Computed values

Task: estimate the HSE06 on r2SCAN geometries result for an O atom (bonded to 2 In and 1 Ga; 3.45 Å from the defect) at an O vacancy with one H 2.3 Å away (charge -1; as H on metal; the missing O was bonded to 1 In and 3 Ga; the metals nearest to the vacant site are Ga at 1.6 Å, Ga at 1.7 Å, Ga at 2.3 Å, In at 2.7 Å and Ga at 3.3 Å) in amorphous InGaO_x (In/Ga = 1/2) (remark: such values missed their lab check; a learned potential made the glass; metals trap two of the electrons, and in HSE06 such forms are almost never as stable as charge +1; the sign means little, as η is near 1).
Answer: quadrupole coupling C_Q of ¹⁷O -4.37 MHz

Q: What does LAK on r2SCAN geometries give for an O atom (bonded to 4 In; 3.82 Å from the defect) at interstitial H (charge -1; as a hydroxyl; nearest metals In at 2.6 Å, In at 2.6 Å, In at 3.0 Å, In at 3.0 Å and Ga at 3.2 Å) in amorphous In-Ga oxide (In:Ga = 3:1) (remark: such values missed their lab check; a learned potential made the glass; it may ionize in a larger cell; metals trap two of the electrons, and in HSE06 such forms are almost never as stable as charge +1; includes a lasting rearrangement of the glass)?
A: The quadrupole coupling C_Q of ¹⁷O is -1.03 MHz.

Task: estimate the HSE06 on r2SCAN geometries result for an O atom (bonded to 3 In at 2.04 to 2.12 Å) in amorphous In-Zn oxide (In:Zn = 2:1) (defect-free, quenched sample 6) (remark: such values missed their lab check; a learned potential made the glass).
Answer: quadrupole coupling C_Q of ¹⁷O 5.42 MHz

Q: What does LAK on r2SCAN geometries give for an O atom (bonded to 2 In and 1 Ga; 2.80 Å from the defect) at an O vacancy holding one H (charge +1; as H on metal; the missing O was bonded to 2 In, 1 Ga and 1 Zn; nearest metals Ga at 1.9 Å, Zn at 2.1 Å, In at 2.3 Å, In at 2.7 Å and In at 3.2 Å) in amorphous In-Ga-Zn oxide (In:Ga:Zn = 3:2:1) (remark: such values missed their lab check; a learned potential made the glass)?
A: The quadrupole coupling C_Q of ¹⁷O is 3.15 MHz.

Task: estimate the LAK on r2SCAN geometries result for an O atom (bonded to 3 Ga; 2.72 Å from the defect) at an O vacancy with one H 3.7 Å away (charge -1; as H on metal; the missing O was bonded to 1 In and 2 Ga; the metals nearest to the vacant site are In at 1.5 Å, In at 2.0 Å, In at 2.4 Å, In at 3.3 Å and Ga at 3.3 Å) in amorphous InGaO_x (In/Ga = 1/1) (remark: such values missed their lab check; a learned potential made the glass; it may ionize in a larger cell; metals trap two of the electrons, and in HSE06 such forms are almost never as stable as charge +1).
Answer: quadrupole coupling C_Q of ¹⁷O 5.24 MHz

Task: estimate the HSE06 on r2SCAN geometries result for an O atom (bonded to 3 Ga; 2.53 Å from the defect) at interstitial H (charge +1; as a hydroxyl; nearest metals Ga at 2.5 Å, Ga at 2.5 Å, Ga at 2.8 Å, Ga at 2.8 Å and In at 3.0 Å) in non-crystalline In–Ga–Zn oxide with [In]:[Ga]:[Zn] = 1:4:1 (remark: such values missed their lab check; a learned potential made the glass).
Answer: quadrupole coupling C_Q of ¹⁷O 5.85 MHz

Task: estimate the LAK on r2SCAN geometries result for an O atom (neighbours Ga at 1.83 Å (which has 5 O), Ga at 1.89 Å (5 O), Zn at 1.98 Å (4 O); 2.36 Å from the defect) at an O vacancy with one H 2.3 Å away (charge -1; as H on metal; the missing O was bonded to 1 In, 2 Ga and 1 Zn; the metals nearest to the vacant site are Ga at 1.6 Å, In at 1.7 Å, Ga at 2.5 Å, Zn at 2.6 Å and In at 3.7 Å) in non-crystalline In–Ga–Zn oxide with [In]:[Ga]:[Zn] = 1:2:1 (remark: such values missed their lab check; a learned potential made the glass; metals trap two of the electrons, and in HSE06 such forms are almost never as stable as charge +1).
Answer: quadrupole coupling C_Q of ¹⁷O 4.30 MHz and field-gradient asymmetry η 0.38

Q: What does r²SCAN give for an O atom (bonded to 1 In and 2 Ga; 3.19 Å from the defect) at interstitial H (charge +1; as a hydroxyl; nearest metals Ga at 2.5 Å, In at 2.6 Å, In at 2.8 Å, In at 2.8 Å and In at 3.1 Å) in non-crystalline In–Ga–Zn oxide with [In]:[Ga]:[Zn] = 2:3:1 (remark: such values missed their lab check; a learned potential made the glass)?
A: The quadrupole coupling C_Q of ¹⁷O is 4.95 MHz and the field-gradient asymmetry η is 0.54.

Task: estimate the HSE06 on r2SCAN geometries result for an O atom (bonded to 4 Zn at 1.94 to 2.00 Å) (the 2nd highest in coupling of 3 such) in amorphous In-Zn oxide (In:Zn = 1:5) (defect-free, quenched sample 3) (remark: such values missed their lab check; a learned potential made the glass; the sign means little, as η is near 1).
Answer: quadrupole coupling C_Q of ¹⁷O 1.58 MHz

Task: estimate the r²SCAN result for an O atom (bonded to 1 In, 1 Ga and 1 Zn; 3.55 Å from the defect) at interstitial H (charge +1; as a hydroxyl; nearest metals Ga at 2.5 Å, Ga at 2.5 Å, In at 2.8 Å, In at 2.8 Å and Ga at 3.2 Å) in amorphous InGaZnO4 (remark: such values missed their lab check; a learned potential made the glass; includes a lasting rearrangement of the glass).
Answer: quadrupole coupling C_Q of ¹⁷O 6.05 MHz and field-gradient asymmetry η 0.39

Q: What does r²SCAN give for an O atom (bonded to 1 In and 3 Zn; 3.93 Å from the defect) at an O vacancy holding two H (charge +2; as one H on metal and a hydroxyl; the missing O was bonded to 1 In and 3 Zn; nearest metals Zn at 1.9 Å, Zn at 2.0 Å, In at 2.2 Å, Zn at 2.2 Å and Zn at 2.8 Å) in amorphous InZnO_x (In/Zn = 1/2) (remark: such values missed their lab check; a learned potential made the glass)?
A: The quadrupole coupling C_Q of ¹⁷O is 2.34 MHz and the field-gradient asymmetry η is 0.89.

Task: estimate the HSE06 on r2SCAN geometries result for an O atom (bonded to 3 Ga at 1.86 to 1.91 Å) in amorphous Ga2O3 (pristine, quenched model 7) (remark: such values missed their lab check; a learned potential made the glass).
Answer: quadrupole coupling C_Q of ¹⁷O 7.62 MHz

Task: estimate the r²SCAN result for an O atom (bonded to 2 Ga at 1.78 Å) in amorphous In-Ga oxide (In:Ga = 1:5) (defect-free, quenched sample 6) (remark: such values missed their lab check; a learned potential made the glass).
Answer: quadrupole coupling C_Q of ¹⁷O -5.76 MHz and field-gradient asymmetry η 0.60

Task: estimate the HSE06 on r2SCAN geometries result for an O atom (bonded to 1 In and 2 Ga at 1.83 to 2.31 Å) in non-crystalline In–Ga–Zn oxide with [In]:[Ga]:[Zn] = 1:3:6 (pristine, quenched model 8) (remark: such values missed their lab check; a learned potential made the glass).
Answer: quadrupole coupling C_Q of ¹⁷O 5.58 MHz

Task: estimate the HSE06 on r2SCAN geometries result for an O atom (bonded to 2 In and 2 Zn at 1.96 to 2.24 Å) in amorphous In-Ga-Zn oxide (In:Ga:Zn = 4:1:1) (defect-free, quenched sample 6) (remark: such values missed their lab check; a learned potential made the glass).
Answer: quadrupole coupling C_Q of ¹⁷O -1.24 MHz

Q: What does r²SCAN give for an O atom (bonded to 1 In, 1 Ga and 2 Zn; 2.61 Å from the defect) at an O vacancy holding one H (charge -1; as H on metal; the missing O was bonded to 2 In and 2 Zn; nearest metals In at 2.0 Å, Zn at 2.0 Å, In at 2.1 Å, Zn at 2.3 Å and Ga at 3.4 Å) in non-crystalline In–Ga–Zn oxide with [In]:[Ga]:[Zn] = 2:1:2 (remark: such values missed their lab check; a learned potential made the glass; it may ionize in a larger cell; metals trap two of the electrons, and in HSE06 such forms are almost never as stable as charge +1)?
A: The quadrupole coupling C_Q of ¹⁷O is -2.99 MHz and the field-gradient asymmetry η is 0.57.